{"formula": "intermetallic VTc₂Ga", "sg": "Fm3̄m", "xc": "r²SCAN+rVV10", "average volume per atom [A^3/atom]": 13.7}
{"formula": "Zr3PS4", "sg": "P63/mmc", "xc": "r2SCAN meta-GGA", "density [g cm⁻³]": 3.95, "energy relative to competing phases [meV/atom]": 40, "crystal binding energy relative to isolated atoms [eV/atom]": 5.73, "electronic density of states at the Fermi level N(EF) [per eV per atom]": 0.29}
{"formula": "intermetallic RhPdIn₂", "sg": "Fm3̄m", "case": "(331)-oriented surface", "xc": "r²SCAN+rVV10", "WF [eV]": 4.60}
{"formula": "CsCuS₃Si", "sg": "C2/m", "xc": "r²SCAN+rVV10", "calculated lowest direct bandgap [eV]": 2.28}
{"formula": "zinc gallium tin nitride (ZnGa₂SnN₄)", "sg": "Pc", "xc": "r2SCAN meta-GGA", "optical dielectric constant calculated with r2SCAN": 6.13}
{"formula": "Ag2BeSnS4", "sg": "I-4", "xc": "r2SCAN meta-GGA", "heat of formation [eV/atom]": -0.55}
{"formula": "intermetallic SrZn₃Al₂", "sg": "Cmmm", "xc": "DFT-LDA", "net spin moment [μ_B/atom]": 0.00}
{"formula": "Ir2Sn3Ge", "sg": "R3m", "xc": "r2SCAN meta-GGA", "K0 [GPa]": 132}